atomic H adsorbed on Ru(0001) precovered with 7.5 H per nm², 1.59 nm² cell
functional: RPBE//rev-vdW-DF2
remark: the same calculation in rev-vdW-DF2 missed its lab check on clean surfaces
formation energy (against H2(g)): -0.40 eV

Mo((CH3)3CN) adsorbed on Mo(110) precovered with 10.7 O per nm², A = 1.12 nm²
functional: rev-vdW-DF2
remark: this method missed its lab check on clean surfaces; the layer rearranges into a higher form than its reference, and a lower one may exist; the layer has a lower arrangement that the search missed
formation energy (against Mo(s), CH4(g), NH3(g) and H2(g)): 3.01 eV

one absorbed water molecule (undissociated or split into a hydroxyl pair) in amorphous InGaZnO4 at a reduced mass density of 4.75 g/cm³, at a site beside a void where it rests at charge 0 as two hydroxyls, with O bonded to Ga at 1.84 Å, In at 2.45 Å, and O bonded to Zn at 1.92 Å, In at 2.25 Å, Fermi level at the conduction band minimum, against water vapour
functional: HSE06 (relaxed in HSE06)
remark: a learned potential made the glass; not checked against measurements, and a related check on crystals missed; without dispersion; one site in one model
formation energy (charge 0): -1.39 eV